Calculated properties

| Compound | Symmetry | Case | Theory | Remark | Result |
|---|---|---|---|---|---|
| α-Al2O3 | R-3c | interstitial Mo, charge +2, spin 1, about S6 symmetry, nucleus: O with 4 Al at 1.89 to 2.13 Å and 1 Mo at 2.07 Å, 2.07 Å from the atom with the most spin, mean of 6 alike | DD-PBE0 on HSE06 geometries | - | ¹⁷O Fermi contact term 0.06 MHz; anisotropic ¹⁷O hyperfine coupling constant b (A∥ = a + 2b) -2.33 MHz; ¹⁷O quadrupolar coupling constant C$_{Q}$ 1.44 MHz; N↑ − N↓ in the atom's Voronoi cell 0.065 electrons |
| wurtzite AlN | No. 186 | Be$_\text{Al}$-S$_\text{N}$ complex, charge +1, spin 1/2, about Cs symmetry, nucleus: S with 1 Be at 2.04 Å and 3 Al at 2.21 to 2.30 Å, part of the defect, 3.11 Å from the atom with the most spin | PBEsol on HSE06 geometries | the isotropic part lacks core polarization | ³³S Fermi contact hyperfine coupling 5.40 MHz; ³³S axial hyperfine coupling constant b (where A∥ = a + 2b) 5.12 MHz |
| initially bare Ir(111), after adsorbing 15.7 O per nm² | - | removal of one surface atom as IrO2(g), 0.76 nm² cell | r2SCAN+rVV10 | not checked against measurements; a rebuilt layer, which a real surface needn't reach; an upper bound | lowest removal energy found among the sites, with any ligands supplied by the surface 3.95 eV |
| amorphous In-Ga-Zn-O (In:Ga:Zn = 5:1:6) | - | In atom (bonded to 5 O; to 6 O without the defect; 2.58 Å from the defect) at an O vacancy (charge +2; the missing O was bonded to 2 In and 2 Zn; nearest metals Zn at 2.1 Å, In at 2.2 Å, In at 2.6 Å, Zn at 2.8 Å and Zn at 3.1 Å) | LAK on r2SCAN geometries | such values missed their lab check, which had only other elements; a learned potential made the glass | quadrupole coupling constant C_Q of ¹¹⁵In 229 MHz |
| zinc-blende GaSb | F-43m | Li on Ga's site | hybrid DFT (HSE06) | a further charge may be stable | highest thermodynamically stable charge state 0.00 e; lowest thermodynamically stable charge state -2 e |
| Ru(CO)$_{5}$* → Ru(CO)$_{4}$* + CO* on H-precovered, Al-terminated RuAl(100) (16.1 H/nm²) | - | 1.61 nm² cell | optB88-vdW//rev-vdW-DF2 | the same calculation in rev-vdW-DF2 missed its lab check on clean surfaces' barriers | E$_{TS}$ − E$_{IS}$, with the adsorbed reactant as initial state 0.44 eV; transition-state energy relative to that on the clean surface, both referenced to the gas phase -0.07 eV |
| Si(111) surface with each topmost Si atom bonded to one H atom | - | etch step (*Si)GeBr3 + HBr(g) → *SiH + GeBr4(g) (HBr breaking the last Ge-Si back bond), 1.15 nm² cell | HSE06-D3(BJ)//r2SCAN+rVV10 | not checked against measurements | reactant adsorption energy (negative if bound) -0.31 eV; reaction energy from separated reactants to separated products 0.39 eV; energy of the adsorbed products relative to the separated reactants -0.17 eV; E$_{des}$ of the gaseous product 0.55 eV |
| Hf$_{0.75}$Zr$_{0.25}$O$_{2}$:Ti (Pca2₁, Ti on 6.25% of cation sites) | - | stress-free, one quasi-random Hf23Zr7Ti2O64 cell, single domain, axis 1 the long one and 3 along the polarization as counted from fluorite | DFT (r2SCAN) | not checked against measurements | piezoelectric modulus e$_{33}$ -1.71 C/m²; piezoelectric modulus e$_{31}$ -2.91 C/m²; piezoelectric modulus e$_{32}$ -2.04 C/m²; piezoelectric modulus e$_{15}$ -0.53 C/m²; piezoelectric modulus e$_{24}$ 0.60 C/m² |
| Co diffusion along the coincidence-site-lattice interface between Rh(111) and β-Si$_{3}$N$_{4}$(0001) | - | matched at 25:3 surface cells, rotated by 30°, Si3N4 strained by 2% and 2% | RPBE | the same calculation in r2SCAN missed its lab check; an idealized interface | substitutional Co energy relative to the most stable Co site there 0.00 eV; ΔE(Co_Rh–V_Rh) vs. the lowest-energy Co configuration there 0.71 eV; E(Co interstitial or interstitialcy) − E(most stable Co state there) 0.88 eV |
| ZnTe | F-43m | Al on Zn's site, charge +1, no free-carrier scattering, 1e20 defects/cm³ | PBEsol (partly with r2SCAN force constants) + T-matrix and Boltzmann transport | the same calculation in r2SCAN missed its lab check on dopants that give free carriers; the defect's scattering is probably a little low | lattice thermal conductivity κ$_{L}$ at 300 K for a boundary mean free path of 20 nm 2.71 W/m-K; lattice thermal conductivity κ$_{L}$ at 300 K for a boundary mean free path of 100 nm 5.82 W/m-K; lattice thermal conductivity κ$_{L}$ at 300 K for a boundary mean free path of 1000 nm 12.3 W/m-K |
| hexagonal MoP | No. 187 | N interstitial migration, in the fastest direction, within the (001) plane, under 1 bar of N2, as if the solution stayed dilute and no compound formed | PBEsol + harmonic transition-state theory on rescaled r2SCAN geometries and vibrations | not checked against measurements | base-10 logarithm of the permeability in atoms per meter per second at 100 °C -43.6; base-10 logarithm of the permeability in atoms per meter per second at 400 °C -16.1; base-10 logarithm of the permeability in atoms per meter per second at 800 °C -3.3 |
| gas-phase transition state en route from OsO$_{4}$ and CH$_{3}$OH to the addition product OsO$_{3}$(CH$_{3}$O)(OH) | - | singlet path | ωB97X-D3(BJ) | - | breaking H–O bond length 1.30 angstrom; H-O Mayer bond order (breaking bond) 0.37; distance between the Os and O atoms of the bond being made 2.15 angstrom; Mayer bond order of the developing osmium–oxygen bond 0.52; distance between the H and O atoms of the bond being made 1.14 angstrom; Mayer bond order of the developing hydrogen–oxygen bond 0.58 |
| zinc blende InP | - | C$_\text{i}$, neutral, 2 unpaired electrons, 1e20 defects/cm³ | HSE06 (partly with r2SCAN force constants) + T-matrix and Boltzmann transport | the same calculation in r2SCAN missed its lab check; leaves out scattering by the defect's spin or reorientation; rough, as an atom is too loosely held to be harmonic | defect contribution to the mean phonon scattering rate at 0.5 THz 0.090 ns⁻¹; defect contribution to the mean phonon scattering rate at 1 THz 2.5 ns⁻¹; defect contribution to the mean phonon scattering rate at 1.5 THz 64 ns⁻¹; defect contribution to the mean phonon scattering rate at 2 THz 48 ns⁻¹; defect contribution to the mean phonon scattering rate at 3 THz 42 ns⁻¹ |
| bond-breaking step MoO$_{2}$Cl$_{2}$* → MoO$_{2}$Cl* + Cl* on boron-precovered molybdenum (321), 16.2 B nm⁻² | - | 1.11 nm² cell | rev-vdW-DF2 | this method missed its lab check on clean surfaces' barriers; the barrier may be far too high, as the path may not begin at the reactant's lowest pose; the search may have missed a lower arrangement of the layer | apparent activation barrier, referenced to the gas-phase reactant -2.76 eV |
| gaseous BiMe3 | - | name: trimethylbismuth | binary-encounter-Bethe (BEB) theory on G0W0 levels//ωB97X-D3(BJ) | not checked against measurements | Maxwellian EII rate coefficient at kT_e = 2 eV 6.9e-16 m³/s; Maxwellian EII rate coefficient at kT_e = 3 eV 4.7e-15 m³/s; Maxwellian EII rate coefficient at kT_e = 5 eV 2.7e-14 m³/s; Maxwellian EII rate coefficient at kT_e = 10 eV 1.2e-13 m³/s |
| hydroxylated m-HfO$_{2}$($\bar{1}$11) slab with 2.3 singly coordinated and 2.3 bridge-bonded OH groups per nm² of surface | - | surface Hf atom (bonded to 6 O, and to N of the adsorbate; 1.5 Å below the adsorbate-free surface's top heavy atom) beside intact adsorbed HNEt2, coverage 0.76 per nm² | r2SCAN on r2SCAN+rVV10 geometries | - | Bader effective charge of hafnium in the ground state 2.66 e; Bader charge on core-ionised Hf, counting the hole's positive charge 2.78 e |
| amorphous InGaZnO$_{4}$ cooled from the melt at 270 K/ps | - | In atom (neighbours O at 2.07, 2.13, 2.16, 2.21, 2.33 and 2.34 Å; nearest metal In at 3.03 Å; 5.02 Å from the defect) at an O vacancy holding one H (charge 0; as H on metal; the missing O was bonded to 1 In, 1 Ga and 2 Zn; nearest metals Ga at 1.8 Å, Zn at 1.9 Å, Zn at 2.2 Å, In at 2.4 Å and Zn at 3.4 Å) | HSE06 on r2SCAN geometries | not checked against measurements; a learned potential made the glass; it may ionize in a larger cell; this method's Ga and In couplings were 30 to 70% too small in two measured radicals; the isotropic part lacks core polarization; this form is never the stable one in HSE06 | isotropic hyperfine constant A$_{iso}$ of ¹¹⁵In 70.0 MHz; ¹¹⁵In hyperfine coupling tensor principal component (smallest in magnitude) 69.1 MHz; A$_{mid}$(¹¹⁵In) (hyperfine principal value of intermediate magnitude) 69.3 MHz; ¹¹⁵In HFCC (largest-magnitude principal component) 71.6 MHz |
| bare ZrN(100) | - | ordered monolayer of the phosphonic acid C18H39O3P (R-PO(OH)2 → RPO3H* + ½ H2, R = octadecyl), 3.18 molecules per nm², 1 per cell | BEEF-vdW on rev-vdW-DF2 geometries | not checked against measurements | monolayer formation energy per molecule from the uncoated substrate and the vapor (negative values favorable) -4.77 eV; work function of the surface without the monolayer 2.71 eV |
| Al2SbAs | P-4m2 | H on As's site, an ordered alloy, in the growth that favours it most, with chemical potentials relative to the elements of -0.71 eV for H and -1.22 eV for As | r2SCAN+rVV10 with HSE06 band edges | the defect may not keep this charge in a larger cell; an unsure finite-size correction; not checked against measurements | formation energy (charge -3, Fermi level at VBM) 7.77 eV |
| dissociation of adsorbed CH$_{3}$C(O)CHCHCHCH into adsorbed CH$_{2}$C(O)CHCHCHCH and H on Pt(111) | - | - | rev-vdW-DF2 | not checked against measurements | reaction energy at infinite separation of the adsorbed species -0.10 eV |
| α-cristobalite SiO2(101) with 4.9 single silanols per nm² | - | those unreacted O-H bonds that were held in place (4 per cell) around the step O-HfCl3* + H2O2 → O-HfCl2(OOH)* + HCl (earlier: HfCl4 binds at O-H and loses Cl as HCl), 1.6 nm² cell | finite-field PBEsol | not checked against measurements; the product may have lower forms; each bond is taken as a local mode | sum of the infrared intensities of their stretching vibrations after the step, for light polarized along the surface normal 164 km/mol |
| bare zinc-blende ZnS(110) | - | etch step CH3F(g) → CH3 (on 1 S) + F (on 1 Zn) (CH3F breaking its C-F bond), 1.22 nm² cell | r2SCAN+rVV10 | not checked against measurements | adsorption energy before reaction (negative if bound) -0.49 eV; reaction energy from the separated reactants to the product -0.42 eV |
| Li-Ta codoped zincblende AlN with 4.17% and 4.17% of the cations replaced, respectively | - | stress-free, one quasi-random Al44Li2Ta2N48 cell | DFT-PBEsol | the same calculation in HSE06 missed its lab check | computed band gap E$_{g}$ (counting any defect levels) 0.8 eV |
| bulk crystalline PbF$_{2}$ | Fm-3m | etch reaction PbF2(s) + 2 HCOOH(g) → Pb(HCOO)2(g) + 2 HF(g) | ωB97M-V//r2SCAN+rVV10 | only r2SCAN+rVV10 has a lab check's verdict | overall reaction energy per atom removed 2.11 eV |